α-cristobalite SiO2(101) surface with 4.9 single silanol groups per nm², band of the Si-O stretch of OH bonded to Si (mixed with the bend of OH bonded to Si; motion of the slab's own bonds; the lower in wavenumber of 2 such; one mode per cell) at the reacting site before the step O-MoCl4* + H2O → O-MoCl3(OH)* + HCl (earlier: MoCl5 binds at O-H and loses Cl as HCl), cell covering 1.6 square nanometres | rev-vdW-DF2 (remark: not checked against measurements) | IIR per cell (E ⊥ surface): 17 km/mol